{"formula": "interstitial O near the interface of Al2SiO5 on GaN(0001)", "case": "1.3 Å into the GaN from interface 2, the N face, (000-1), of GaN against Al2SiO5, bonded to 4 Ga at charge +2, bonded to 3 Ga at charge -2", "xc": "r2SCAN", "remark": "one site in one model; includes a wider rearrangement of the stack; the same calculation in HSE06 missed its lab check", "disproportionation energy U_eff for 2 D^q → D^(q+1) + D^(q−1), q = 0 [eV]": 1.38, "disproportionation energy U_eff for 2 D^q → D^(q+1) + D^(q−1), q = -1 [eV]": -0.16}
{"formula": "Zn on Hf's site near the interface of amorphous HfO2 on amorphous InGa3Zn2O8", "case": "1.3 Å into the amorphous HfO2 from interface 2, at a site bonded to 6 O", "xc": "r2SCAN", "remark": "one site in one model; not converged with the cell's size; the same calculation in HSE06 missed its lab check", "disproportionation energy U_eff for 2 D^q → D^(q+1) + D^(q−1), q = -1 [eV]": 0.14}
{"formula": "oxygen interstitial close to the amorphous Al2O3/amorphous InGa3Zn2O8 interface", "case": "0.8 Å inward from interface 1 in amorphous InGa3Zn2O8, bonded to 1 O + 1 Zn at q = +1 and to 1 Al + 1 Ga + 1 Zn at q = -2", "xc": "r2SCAN", "remark": "one site in one model; includes a wider rearrangement of the stack; the defect moves or rebonds away from this site; not converged with the cell's size; its depth differs with its charge; the same calculation in HSE06 missed its lab check", "disproportionation energy U_eff for 2 D^q → D^(q+1) + D^(q−1), q = -1 [eV]": -0.96}
{"formula": "near-interfacial In vacancy in the Al2O3/In0.5Ga0.5As(001) heterostructure (As-terminated substrate)", "case": "d = 8.4 Å from interface 2 into In0.5Ga0.5As, bottom As-terminated (001) face of In0.5Ga0.5As facing Al2O3, 4-fold As coordination", "xc": "HISS", "remark": "one site in one model; the defect moves or rebonds away from this site; a broken-symmetry spin state; the same calculation in HSE06 missed its lab check", "disproportionation energy U_eff for 2 D^q → D^(q+1) + D^(q−1), q = -1 [eV]": 0.36}
{"formula": "C vacancy near the SiO2/SiC (4H) interface on the polar faces, structure model 3", "case": "3.2 Å into 4H-SiC from interface 2 (C face, (000-1), 4H-SiC/SiO2), site bonded to 4 Si", "xc": "r2SCAN", "remark": "one site in one model; a nearby site is lower; a lower state of another sort isn't counted; includes a wider rearrangement of the stack; involves a charge that breaks a bond of the interface's own; the same calculation in HSE06 missed its lab check", "disproportionation energy U_eff for 2 D^q → D^(q+1) + D^(q−1), q = +1 [eV]": 0.02}
{"formula": "interstitial O in amorphous In-Ga-Zn-O with an In:Ga:Zn atomic ratio of 2:1:2", "case": "at a site where it rests at charge 0 as a peroxide ion, with O bonded to Zn at 1.99 Å, Zn at 2.05 Å, and O bonded to Ga at 2.10 Å, In at 2.24 Å, Zn at 2.25 Å", "xc": "HSE06", "remark": "a learned potential made the glass; not checked against measurements, and a related check on crystals missed; a single hole may be bound too weakly; one site in one model", "effective U parameter (correlation energy) [eV]": -1.35}
{"formula": "interstitial O in amorphous In-Ga oxide (In:Ga = 2:1)", "case": "at a site where it rests at charge 0 as a peroxide ion, with O bonded to Ga at 1.92 Å, In at 2.18 Å, and O bonded to In at 2.15 Å, In at 2.26 Å", "xc": "DD-PBE0", "remark": "a learned potential made the glass; not checked against measurements, and a related check on crystals missed; a single hole may be bound too weakly; one site in one model", "effective U parameter (correlation energy) [eV]": -0.94}
{"formula": "O vacancy near the interface of orthorhombic HfO2(100) on amorphous SiO2", "case": "4.6 Å from interface 2 in a-SiO2, coordinated by 2 Si", "xc": "r2SCAN", "remark": "one site in one model; not converged with the cell's size; the same calculation in HSE06 missed its lab check", "disproportionation energy U_eff for 2 D^q → D^(q+1) + D^(q−1), q = +1 [eV]": -2.66}